{"compound": "P-4m2 phase of Si3Ge with nitrogen substituted for 0.694% of its silicon atoms (2.5×10²⁰ dopants per cm³)", "system": "ordered alloy, neutral dopants repeated periodically, site with 4 Si neighbors, r2SCAN lattice constants of the undoped host, site symmetry m (C_s), SOC neglected", "method": "LAK on r2SCAN geometries", "remark": "not checked against measurements", "N character of the CBM [%]": 0.0, "CBM exchange splitting ΔE_ex (minority − majority) [eV]": 0.004}
{"compound": "diamond-cubic Ge", "space_group": "Fd-3m, No. 227", "system": "substitutional Si atom next to a substitutional S atom, at the measured lattice, charge +1, spin 1/2, about Cs symmetry, nucleus: Ge with 4 Ge at 2.44 to 2.45 Å, 3.92 Å from the atom with the most spin, mean of 2 alike", "method": "DD-PBE0 on HSE06 geometries", "∫(ρ↑ − ρ↓) dV over the atom's Voronoi cell [electrons]": 0.029}
{"compound": "wurtzite ZnO", "system": "Li interstitial defect next to Zn-site Ag, charge +1, spin 1/2, about Cs symmetry, nucleus: O with 1 Li at 1.83 Å, 3 Zn at 1.98 to 2.03 Å and 1 Ag at 2.38 Å, 2.38 Å from the atom with the most spin, mean of 2 alike", "method": "PBEsol on HSE06 geometries", "isotropic hyperfine parameter a for ¹⁷O [MHz]": -12.1, "¹⁷O dipolar hyperfine coupling T (A∥ = a_iso + 2T) [MHz]": -11.5, "nuclear quadrupole coupling constant of ¹⁷O [MHz]": 1.34, "∫(ρ↑ − ρ↓) dV over the atom's Voronoi cell [electrons]": 0.071}
{"compound": "a-In–Ga–Zn–O with cation ratio In:Ga:Zn = 1:4:1", "system": "O atom (bonded to 1 In, 1 Ga and 1 Zn; 3.29 Å from the defect) at an O vacancy (charge 0; the missing O was bonded to 1 In, 2 Ga and 1 Zn; nearest metals Ga at 1.5 Å, Zn at 1.8 Å, In at 2.3 Å, Ga at 2.8 Å and Zn at 3.1 Å)", "method": "r2SCAN", "remark": "such values missed their lab check; a learned potential made the glass", "¹⁷O NMR quadrupolar coupling parameter C_Q [MHz]": 4.42, "asymmetry parameter of the nuclear quadrupole interaction": 0.61}
{"compound": "monoclinic HfO2", "space_group": "P21/c, No. 14", "system": "Cu interstitial defect next to O-site S, charge +2, spin 1/2, on the O site with 3 Hf at a mean 2.08 Å, about C1 symmetry, nucleus: Cu with 3 O at 1.91 to 1.95 Å, 1 S at 2.25 Å and 2 Hf at 2.60 to 2.61 Å, part of the defect and with the most spin", "method": "r2SCAN on HSE06 geometries", "∫(ρ↑ − ρ↓) dV over the atom's Voronoi cell [electrons]": 0.492}
{"compound": "dissociation of adsorbed HCOOH into CHOH* and O* on Ru(0001) bearing 1.3 2,3-dimethyl-1,3-butadiene per nm²", "system": "1.59 nm² cell, dmbd: 2,3-dimethylbutadiene", "method": "r2SCAN+rVV10//rev-vdW-DF2", "remark": "the same calculation in rev-vdW-DF2 missed its lab check on clean surfaces' barriers; any barrier to entering the layer is left out", "transition-state energy relative to the gas-phase reactant [eV]": -0.36}
{"compound": "interfacial diffusion of W at the Rh(111)/α-Al2O3(0001) coincidence interface with Al termination", "system": "3:1 coincidence cell, rotation angle 30°, Al2O3 strained by -2.2% and -2.2%", "method": "r2SCAN", "remark": "this method missed its lab check; an idealized interface; the cell's two interfaces act on each other across the thin layer", "Q ∥ [-101] (incl. any defect formation) [eV]": 3.10, "Q ∥ [1-21] (incl. any defect formation) [eV]": 3.10, "activation energy in the easiest direction minus the bulk value [eV]": -1.07, "minimum Q_gb plus segregation energy, relative to lattice diffusion [eV]": -1.40}
{"compound": "TaAl3", "space_group": "I4/mmm, No. 139", "system": "D0_22, constant P = 8 GPa, tension ∥ [100], other stress components relaxed, stress and strain relative to the hydrostatically compressed cell", "method": "r2SCAN", "remark": "past the first instability in r2SCAN", "lateral strain in the [010] direction at 17.5% elongation [%]": -19.1}
{"compound": "In-Zn-O in the amorphous phase (In:Zn at. ratio 5:1)", "system": "O atom (bonded to 4 In; to 3 In without the defect; 2.63 Å from the defect) at an O vacancy holding two H (charge 0; as two H on metals; the missing O was bonded to 3 In; nearest metals In at 2.0 Å, In at 2.1 Å, In at 2.2 Å, In at 3.3 Å and Zn at 3.3 Å)", "method": "r2SCAN", "remark": "such values missed their lab check; a learned potential made the glass", "¹⁷O NMR quadrupolar coupling parameter C_Q [MHz]": 2.38, "asymmetry parameter of the nuclear quadrupole interaction": 0.16}
{"compound": "BN", "space_group": "P63mc, No. 186", "system": "wurtzite-type, sheared along [1-100] on (0001) with the remaining stresses relaxed to zero", "method": "r2SCAN", "remark": "on a k-mesh that may miss the band edges; past the first instability in r2SCAN", "calculated E_g at 28% strain in shear [eV]": 3.42, "calculated E_g at 31.5% strain in shear [eV]": 3.11, "calculated E_g at 32.4% strain in shear [eV]": 3.02}
{"compound": "polar Pca2_1 HfO2(001) slab between the (110) faces of two molybdenum electrodes shorted together", "system": "8 cation planes thick, bcc Mo strained to fit the film, abrupt single-domain model, polarization counted from cubic fluorite, with 1/2 H added for each outermost cation at its top interface, polarized away from the top interface, planes counted from the interface that the polarization points away from", "method": "r2SCAN+rVV10", "remark": "not checked against measurements", "layer-resolved density of states at E_F for cation layer 7 [per eV per cation]": 0.0073, "layer-resolved density of states at E_F for cation layer 8 [per eV per cation]": 0.18}
{"compound": "third transition state for Si–N bond cleavage by aqueous H3PO4 in the silicon nitride cluster model SiF3-N(SiH3)2", "system": "4 further explicit waters, etchant at 1 mol/L, associative path; at this point: Si-N breaks", "method": "B3LYP-D4/C-PCM", "Si–N(leaving group) distance [Å]": 2.438, "magnitude of the unstable-mode frequency [cm-1]": 202}
{"compound": "isolated Ru adatom on Cu(111) with 25% Cr in the top layer", "method": "transition-state theory on RPBE with PBEsol's prefactor", "remark": "not checked against measurements; the program warned about an electronic state; functionals disagree on its spin; the added element's arrangement is assumed", "surface-diffusion hop rate per path, lowest-barrier direction, 25 °C [s⁻¹]": 43, "surface-diffusion hop rate per path, lowest-barrier direction, 100 °C [s⁻¹]": 5800, "surface-diffusion hop rate per path, lowest-barrier direction, 250 °C [s⁻¹]": 1.6e+06, "surface-diffusion hop rate per path, lowest-barrier direction, 400 °C [s⁻¹]": 3.4e+07}
{"compound": "GaN", "space_group": "P63mc, No. 186", "system": "Be replacing Ga at an edge-type threading dislocation with an a-type Burgers vector, Burgers vector 1/3⟨11-20⟩, line along [0001], glide plane (1-100), core structure: 8 ring, one defect per 10.4 Å of line", "method": "dielectric-dependent r2SCAN hybrid on r2SCAN geometries", "remark": "the same calculation in r2SCAN missed its lab check in Si", "binding energy to the dislocation in charge state -1 (positive = attractive) [eV]": 1.91}
{"compound": "TaC", "space_group": "Fm-3m, No. 225", "system": "vacancy-assisted La migration, substitutional on the Ta site, paired with V_Ta", "method": "r2SCAN", "Bader charge of La in the lowest-energy configuration [e]": 1.46, "local magnetic moment on La in the most stable configuration [μ_B]": 0, "ground-state relaxation volume [Å³]": 11.7, "nearest lanthanum-carbon separation in the lowest-energy state [Å]": 2.40}
{"compound": "reaction Cu(hfac)(cod)* → Cu(cod)* + hfac* on Al/Cu-terminated θ-CuAl2(101)", "system": "cod: 1,5-cyclooctadiene, hfac: hexafluoroacetylacetonate", "method": "RPBE//rev-vdW-DF2", "remark": "it probably has a faster way to split", "E_TS − E_IS, with the adsorbed reactant as initial state [eV]": 0.09, "transition-state energy relative to the gas-phase reactant [eV]": -0.16}